Q: What does DFT (r2SCAN) give for a neutral Mg_Ga center in Mg2Co3Ga (R-3m) (24-atom supercell, referenced to the pure elements)?
A: The formation energy is 1.55 eV.

Q: What does PBEsol+D3 give for a neutral V_Na center (16-fold site) in Na2AuSn3 (P6_3/mmc) (24-atom supercell, referenced to the pure elements) (remark: doubtful: it includes the strain energy of another functional's geometry)?
A: The formation energy is 1.38 eV.

Task: estimate the DFT (r2SCAN) result for a neutral Zn_Al center in Y2ZnAl (Amm2) (24-atom supercell, referenced to the pure elements).
Answer: formation energy 0.24 eV

Task: estimate the hybrid DFT (HSE06) result for a neutral Nb-on-Ru antisite in Nb6RuIn (Pm-3) (32-atom cell, from the pure elements) (remark: doubtful: it includes the strain energy of another functional's geometry).
Answer: formation energy 0.87 eV

Q: What does MACE-MPA-0 (machine-learned potential) give for a neutral V_Zn center (next to 2 Rh and 10 Zn) in RhZn7 (Fm-3m) (Rh-rich environment, 32 atoms per supercell)?
A: The formation energy is 0.44 eV.

Task: estimate the DFT (r2SCAN) result for a neutral V_Pb center in Pb2AuI7 (P-1) (30-atom supercell, referenced to the pure elements).
Answer: formation energy 3.17 eV

Task: estimate the r2SCAN+SOC result for a neutral Al-on-Lu antisite in LuCuAl (P31m) (27-atom cell, from the pure elements).
Answer: formation energy 1.32 eV

Task: estimate the hybrid DFT (HSE06) result for a neutral V_Sn center in RaB2SnO6 (R-3) (40-atom supercell, referenced to the pure elements) (remark: doubtful: it includes the strain energy of another functional's geometry).
Answer: formation energy 13.10 eV

Q: What does SevenNet-0 (machine-learned potential) give for a neutral Ba_Zr center in Ba3ScZr2O9 (P-3m1) (30-atom supercell, referenced to the pure elements)?
A: The formation energy is 7.11 eV.

Q: What does PET-OMat-S (machine-learned potential) give for a neutral Hf vacancy in HfCo3Al2 (P-3m1) (36-atom cell, from the pure elements)?
A: The formation energy is 3.22 eV.

Task: estimate the hybrid DFT (HSE06) result for a neutral N vacancy (site 2 of 4) in Hf4NbCN4 (R3m) (30-atom cell, from the pure elements) (remark: doubtful: it includes the strain energy of another functional's geometry).
Answer: formation energy 2.10 eV

Q: What does DFT (r2SCAN) give for a neutral V_Pd center (site 1 of 4) in Fe2RhPd9 (P4/mmm) (48-atom supercell, referenced to the pure elements)?
A: The formation energy is 1.52 eV.